Simulation summary

We ran scalar-relativistic r2SCAN on an isolated neutral Br–Y atom pair (lowest state found, E(AB) − E(A) − E(B)) (remark: not checked against measurements) and found that its interaction energy ΔE$_{int}$ at 0.7 Å is 668.4 eV, its interaction energy ΔE$_{int}$ at 0.8 Å is 415.5 eV, its interaction energy ΔE$_{int}$ at 0.9 Å is 271.2 eV, its interaction energy ΔE$_{int}$ at 1 Å is 181.1 eV, its interaction energy ΔE$_{int}$ at 1.1 Å is 121.8 eV and its interaction energy ΔE$_{int}$ at 1.2 Å is 82.44 eV.
When an O atom (of a hydroxyl; neighbours Ga at 2.01 Å (which has 5 O), Zn at 2.14 Å (4 O), In at 2.33 Å (6 O); H at 0.985 Å; 0.98 Å from the defect) at interstitial H (charge +1; as a hydroxyl; nearest metals Ga at 2.5 Å, Zn at 2.7 Å, In at 2.8 Å, Ga at 3.4 Å and Ga at 3.4 Å) in a-InGaZnO (In:Ga:Zn = 1:3:2) is calculated with HSE06 ΔSCF on r2SCAN geometries (remark: a learned potential made the glass; without the cell's charged background, about 0.2 eV higher per unit of positive charge), the O 1s core-level binding energy shift relative to the O average in the defect-free film is 1.98 eV.
When CH$_3$C(O)CC(CH$_3$)O(a) → CH$_3$CCC(CH$_3$)O(a) + O(a) on RhAl(110)-Al/Rh is calculated with optB88-vdW//rev-vdW-DF2 (remark: the same calculation in rev-vdW-DF2 missed its lab check), the forward barrier E$_a$,fwd, referenced to the adsorbed reactant is 0.68 eV.
When interstitial Cl in Rh2Si [Pnma] is calculated with PBEsol (remark: not checked against measurements; a host atom left its site as it relaxed), the formation energy relative to the most stable Cl site in the extreme Rh-rich limit, where a native defect has zero formation energy is 3.96 eV, the formation energy relative to the most stable Cl site in the extreme Si-rich limit, where a native defect has zero formation energy is 3.15 eV and the E$_f$ − E$_f$,min for Cl sites at mid-range chemical potentials is 2.58 eV.
We ran PBE0-D3(BJ)//ωB97X-D3(BJ) on the dissociative attachment of a free electron to H$_2$CS (gas phase, products HCS⁻ and H) (remark: not checked against measurements) and found that its reaction threshold energy from thermochemistry at 0 K is 3.02 eV.
When the gas-phase reaction InMe2(hfac) → InMe2 + hfac (hfac: hexafluoroacetylacetonato) is calculated with PBE0-D3(BJ), the In-O bond length to the leaving ligand in the reactant is 2.216 Å, the Σ(Wiberg-Mayer bond orders) to the leaving ligand is 0.73, the Σq_Bader over the atoms of the leaving ligand, reactant state is -0.78 e and the vertical electronic dissociation energy (unrelaxed fragments) is 488 kJ mol⁻¹.
We ran RPBE on rescaled r2SCAN geometries on Br bound to a monovacancy in cubic Mo [Im-3m, #229] (remark: not checked against measurements; the small cell strains the interstitial, raising its energy) and found that its base-10 logarithm of the number of vacancies per host atom needed to bind half of the bromine atoms at 100 °C is -105.2, its base-10 logarithm of the number of vacancies per host atom needed to bind half of the bromine atoms at 400 °C is -58.4 and its base-10 logarithm of the number of vacancies per host atom needed to bind half of the bromine atoms at 800 °C is -36.7.
We ran r2SCAN+rVV10 on the reaction H* + H* → H2(g) (recombinative desorption) at the two atoms of one dimer (Si-H and Si-H) on otherwise clean 2×1-reconstructed Si$_{0.5}$Ge$_{0.5}$(001) (periodic surface cell, 2.46 nm²) (remark: not checked against measurements; one random arrangement of the alloy) and found that its reaction energy with products at infinite separation is 2.03 eV, its ΔE$_r$ to the adsorbed product state, prior to desorption is 1.98 eV and its E$_{des}$ (product) is 0.05 eV.
When wurtzite-structure Al$_{0.67}$Sc$_{0.33}$N with 2.08% of its cation sites occupied by Y (zero stress, single Al$_{31}$Sc$_{16}$YN$_{48}$ SQS, lowest-energy unconstrained switching path found, 48 f.u. reversed) is calculated with HSE06 on r2SCAN+rVV10 geometries, the calculated band gap (at the transition state) is 3.9 eV.
We ran CCSD(T)//ωB97X-D3(BJ) on the gas-phase dissociative electron attachment e⁻ + SiHMe2Cl → SiHMeCl + CH3⁻ (remark: not checked against measurements) and found that its reaction threshold energy from thermochemistry at 0 K is 3.88 eV.
We ran r²SCAN on Ge (Fd-3m) with Bi on 1.85% of the Ge sites (8.1×10²⁰ cm⁻³) (periodic array of neutral dopants, at the undoped r2SCAN lattice, conduction band edge taken at L) (remark: the same calculation in HSE06 missed its lab check) and found that its relative change in optical effective mass due to spin-orbit coupling for the undoped host with rigid bands at the same electron density is 0.0 %.
We ran ωB97M-V//ωB97X-D3(BJ) on the gas-phase dissociation GeCl3(OSiMe3)⁺ → GeCl3⁺ + OSiMe3 (remark: not checked against measurements) and found that its fragmentation energy at 0 K is 3.43 eV.